Simulation summary

When NbRu₂VO₈ in Pm, no. 6 is calculated with PBEsol, the V/N is 10.6 Å3/atom. When NiPt₅Ge₃Si in Amm2, no. 38 is calculated with MACE-MPA-0 (machine-learned potential), the ΔE_f is -0.47 eV per atom. We ran EAM (force field) on Ni2Cu3Al2 in R3m (remark: doubtful: it relaxed to a cell whose proportions differ from the given one's by over 8%) and found that its lowest zone-center optical phonon frequency (negative if imaginary) is 31.57 cm^-1. When Co₆W₂P₃ in Pmmn, no. 59 is calculated with PBE, the maximum local spin moment is 0.410 μB. We ran PBE on Co₄HoB₄ in P4₂/nmc, no. 137 and found that its V/N is 9.7 Å3/atom. We ran PBEsol on In₃Pd in I4/mmm, no. 139 and found that its D_calc is 9.168 g/cm3, its average distance from each atom to its closest neighbor is 3.061 Å, its lattice parameter a is 4.329 Å, its unit-cell edge length c is 8.715 Å and its average Pd-site bond length (12 nearest neighbors) is 3.068 Å. When Zn₅MgO₆ in R3, no. 146 ((0001)-plane biaxial strain: +2%) is calculated with MACE-MPA-0 (machine-learned potential), the strain-induced change in total energy is 6.107 meV/atom and the avg. in-plane stress (+ = tension) is 3.832 GPa. When ReO3-type AlF₃ ((001)-plane biaxial strain: -2%) is calculated with r²SCAN+D3(BJ), the calculated minimum direct energy gap is 9.582 eV. In experiments on unstrained AlF3 (R-3c), the band gap is 11.0 eV (approximate value).